DFT results

Task: estimate the DFT (r2SCAN) result for ZrAsTe in Immm.
Answer: volume 24.1 A^3/atom

Q: What does r²SCAN+rVV10 give for barium indium antimonide (Ba5In2Sb6) in Pbam?
A: The G-modulus is 22 GPa and the Young's modulus is 54 GPa.

Q: What does r²SCAN+rVV10 give for indium tin selenide (InSnSe) in R-3m?
A: The compression modulus is 33 GPa.

Task: estimate the the study of a defect (r²SCAN, against HSE06's band edges) result for Au at an interstitial site in strontium gallium oxide (Sr5Ga6O14) in P21/c.
Answer: E_form (mid-gap Fermi level, growth conditions favoring the defect) 2.68 eV and Au_i formation energy (EF at midgap, elemental Au reference) 2.68 eV

Q: What does DFT (r2SCAN) give for ordered Hf0.5Ti0.5O2 in P2/c (spin polarization neglected)?
A: The calculated band gap is 3.65 eV.
Experiment gives Hf0.5Ti0.5O2 (orthorhombic, Pbcn) an optical gap of 3.42 eV (nanostructure, nanocrystalline sputtered film, allowed indirect transition, optical transmission).

Q: What does DFT (r2SCAN) give for Fe5(PO4)4 in P-1?
A: The maximum local magnetic moment is 3.65 Bohr magnetons, the μ_0M_s is 0.00 T and the energy advantage of parallel spin alignment over the best alternative arrangement is -11 meV per magnetic atom.

Q: What does HSE06, as a correction to r²SCAN+rVV10 give for the (001) surface of Ba2MgTi3O9 in P4/mmm (remark: a learned potential puts a cut that couldn't be used 0.29 J/m² lower; the crystal distorts in a learned potential)?
A: The HSE06 ionization potential is 7.51 eV and the electron affinity (EA) from the HSE06 hybrid functional is 4.25 eV.

Task: estimate the DFT (r2SCAN) result for molybdenum manganese boride (Mo3MnB4) in Pmm2.
Answer: calculated band gap 0.00 eV

Q: What does DFT (r2SCAN) give for the (10-11) surface of Sr3FeRhO6 in R-3c (remark: may be polar)?
A: The surface energy is 1.34 J/m2.

Q: What does DFT (r2SCAN) give for Sc7GeS5 in Cmcm?
A: The elongation of the Wulff polyhedron is 1.19, the Wulff shape flatness is 1.04, the largest {hkl} Wulff area fraction is 57 %, the Wulff-averaged surface energy is 0.901 J/m2, the ΔEf (5 nm particle) is -1.664 eV atom⁻¹ and the Wulff shape sphericity Ψ is 0.88.

Q: What does the study of a defect (r²SCAN, against HSE06's band edges) give for Co at an interstitial site in strontium magnesium oxide (SrMg2O3) in Immm?
A: The E_form (mid-gap Fermi level, growth conditions favoring the defect) is 3.24 eV and the Co_i formation energy (EF at midgap, elemental Co reference) is 3.24 eV.

Q: What does DFT (r2SCAN) give for a (20-1) slab of La4Co2Sn5 intermetallic in C2/m (remark: on (20−1), with the saddle 0.31 eV below the gas)?
A: The NH3 dissociation barrier starting from the gas-phase molecule at the r2SCAN level is 0.00 eV.

Q: What does r²SCAN+U give for a neutral vacant vanadium site in CrVO4-III?
A: The total magnetic moment change ΔM upon vacancy formation is 1 Bohr magnetons.

Q: What does r²SCAN+rVV10 give for a neutral vacant Cu site in copper tin telluride (Cu2SnTe3) in Imm2 (Cu-rich)?
A: The formation energy E_f is 0.17 eV.

Q: What does PET-MAD, on structures that it relaxed and DFT didn't give for a (210) slab of titanium palladium silicide (TiPdSi) in Pnma (remark: on (210), C next to Pd, Si and Ti, O to Si and Ti)?
A: The activation energy for CO* dissociation (ML potential energies and geometries) is 1.43 eV, the CO dissociation TS energy from a machine-learning potential on structures it optimized is -0.28 eV and the MLIP energy of adjacent coadsorbed CO fragments (MLIP-relaxed structures) is -2.26 eV.

Q: What does DFT (r2SCAN) give for Hf2Os3Al in R-3m?
A: The ΔEf is -0.49 eV atom⁻¹.

Q: What does r²SCAN+rVV10 give for Mn2Ni intermetallic in I4/mmm?
A: The volume is 12.9 A^3/atom.

Task: estimate the r²SCAN+rVV10 result for Ga5As3Te3 in Cm.
Answer: ΔEf -0.38 eV atom⁻¹

Q: What does r²SCAN+rVV10 give for zinc beryllium oxide (Zn3BeO4) in I-42m?
A: The compression modulus is 170 GPa.

Task: estimate the DFT (r2SCAN) result for a neutral vacant N site in zirconium molybdenum nitride (ZrMoN2) in Pnma.
Answer: total magnetic moment change ΔM upon vacancy formation 0.00 Bohr magnetons

Task: estimate the r²SCAN+rVV10 result for silver zinc gallium selenide (AgZn2GaSe4) in I-42m.
Answer: volume 23.4 A^3/atom

Q: What does r²SCAN+rVV10 give for Li3Mg intermetallic in Pmm2?
A: The ΔEf is -0.02 eV atom⁻¹.

Task: estimate the HSE06+TS (on r²SCAN+rVV10's structures) result for zinc rhenium oxide (ZnRe2O8) in P-3m1 (scheme: MBD-FI, parts: layers).
Answer: HSE06 exfoliation energy E_exf with TS dispersion correction 28.0 meV Å⁻²

Task: estimate the DFT (r2SCAN) result for the (10-14) surface of Zr9C4O2 in P-3c1.
Answer: E_vac − EF 3.01 eV

Q: What does hybrid DFT (HSE06) give for ordered GaAs0.125P0.875 in F-43m?
A: The volume is 20.7 A^3/atom.

Q: What does DFT (r2SCAN) give for the (010) surface of YPd6Hg5 in Cmmm (remark: on (010), S next to Hg and Pd, H to Pd)?
A: The DFT-r2SCAN energy of side-by-side H2S dissociation products is -0.47 eV.

Task: estimate the DFT (r2SCAN) result for strontium zinc tantalum oxide (Sr3ZnTa2O9) in P-3m1.
Answer: compression modulus 162 GPa

Task: estimate the hybrid DFT (HSE06) result for Cu2ZnSiTeS3 in Cm.
Answer: calculated band gap 1.85 eV

Task: estimate the DFT (r2SCAN) result for La2Cu5Ga3 in Pm (elements: metals).
Answer: formation energy of the most stable exchange antisite pair 0.13 eV

Q: What does DFT (PBEsol) give for alpha-Ta2C (01-12) in P-3m1?
A: The surface energy is 3.23 J/m2.

Q: What does hybrid DFT (HSE06) give for niobium molybdenum oxide (NbMo2O6) in P42/mnm?
A: The calculated band gap is 0.67 eV.

Task: estimate the the study of doping limits (r²SCAN, against HSE06's band edges) result for Y3O4Br in Cmcm.
Answer: EC − EF at the n-type doping limit -0.18 eV and EF − EV at the p-type doping limit 0.68 eV